DFT (r2SCAN) run on Ba3ZnAlSn2 (Imm2) finished: Debye characteristic temperature from elastic data = 195.6 K
DFT (PBEsol) run on cesium rubidium gadolinium oxide (CsRb3Gd4O8) (R-3m) finished: Debye characteristic temperature from elastic data = 329.7 K
DFT (r2SCAN) run on ZrIr intermetallic (P4/mmm) finished: Debye characteristic temperature from elastic data = 260.3 K
DFT (r2SCAN) run on W2La8Te4SeS (C2/m), in the La8Sb2Te4SeS lattice finished: Debye characteristic temperature from elastic data = 201.0 K
PET-OMat-S (machine-learned potential) run on calcium nickel oxide (CaNi2O3) (Immm) finished: Debye characteristic temperature from elastic data = 599.4 K
DFT (PBEsol) run on Y4SeTe5 (C2/m) finished: Debye characteristic temperature from elastic data = 192.9 K
DFT (r2SCAN) run on AuMn4C2As (P-6m2) finished: Debye characteristic temperature from elastic data = 414.8 K
DFT (PBEsol) run on Nb8Ni3Ru intermetallic (C2/m) finished: Debye characteristic temperature from elastic data = 317.5 K
DFT (PBEsol) run on Cr3W6Mo2 intermetallic (C2/m) finished: Debye characteristic temperature from elastic data = 408.6 K
SOGGA run on SiS2 (C2/m) finished: Debye characteristic temperature from elastic data = 536.5 K
DFT (PBEsol) run on strontium zirconium titanium oxide (Sr2ZrTiO6) (C2/m) finished: Debye characteristic temperature from elastic data = 498.4 K
DFT (PBEsol) run on AgK5O2Te (P4/mmm) finished: Debye characteristic temperature from elastic data = 211.4 K